- rutile SnO2 (P42/mnm), Zn on Sn's site, charge -2, no free-carrier scattering, 1e20 defects/cm³, averaged over directions: HSE06 (partly with r2SCAN force constants) + T-matrix and Boltzmann transport (remark: the same calculation in r2SCAN missed its lab check on dopants that give free carriers; the defect's scattering is probably a little low; the change in the bonds probably reaches beyond the atoms calculated) lattice thermal conductivity at 300 K (free paths limited by boundaries to 20 nm) 10.9 W/(m K), lattice thermal conductivity at 300 K (free paths limited by boundaries to 100 nm) 20.0 W/(m K), lattice thermal conductivity at 300 K (free paths limited by boundaries to 1000 nm) 31.4 W/(m K)